First-principles data

With r2SCAN, we obtain for BeCo (No. 221) (remark: the magnetic order is undecided) a largest local moment of 0.51 μ_B, a volume magnetization μ$_{0M}$ of 0.31 T, a magnitude of the spin polarisation P at the Fermi energy of 64 % and an energetic preference for ferromagnetism over the lowest-lying alternative ordering of 3.1 meV per magnetic atom.
With r2SCAN, we obtain for Ba$_2$Mn$_2$O$_5$ (No. 40) a largest local moment of 3.01 μ_B, a volume magnetization μ$_{0M}$ of 0.00 T and an energetic preference for ferromagnetism over the lowest-lying alternative ordering of -138 meV per magnetic atom.
With r2SCAN, we obtain for Al$_2$Co (No. 139) a largest local moment of 0.60 μ_B, a volume magnetization μ$_{0M}$ of 0.00 T, a magnitude of the spin polarisation P at the Fermi energy of 0.00 % and an energetic preference for ferromagnetism over the lowest-lying alternative ordering of -10.3 meV per magnetic atom.
Calculations on Ca5CAs2 (P21) with r2SCAN yield a largest local moment of 0.09 μ_B and a volume magnetization μ$_{0M}$ of 0.00 T.
Calculations on Co$_4$Ni$_4$Pd (No. 139) with r2SCAN yield a largest local moment of 1.99 μ_B, a volume magnetization μ$_{0M}$ of 1.24 T, a magnitude of the spin polarisation P at the Fermi energy of 74 % and an energetic preference for ferromagnetism over the lowest-lying alternative ordering of 7 meV per magnetic atom.
Calculations on CoGaSc (No. 189) with r2SCAN yield a largest local moment of 1.47 μ_B, a volume magnetization μ$_{0M}$ of 0.00 T, a magnitude of the spin polarisation P at the Fermi energy of 0.00 % and an energetic preference for ferromagnetism over the lowest-lying alternative ordering of -45 meV per magnetic atom.
With r2SCAN, we obtain for GeO$_5$Ru$_2$ (No. 2) (remark: the magnetic order is undecided) a largest local moment of 0.74 μ_B, a volume magnetization μ$_{0M}$ of 0.26 T, a magnitude of the spin polarisation P at the Fermi energy of 100 % and an energetic preference for ferromagnetism over the lowest-lying alternative ordering of 1 meV per magnetic atom.
Calculations on FO$_3$SnV (No. 31) with r2SCAN+rVV10 (remark: the magnetic order is undecided) yield a largest local moment of 1.48 μ_B and a volume magnetization μ$_{0M}$ of 0.34 T.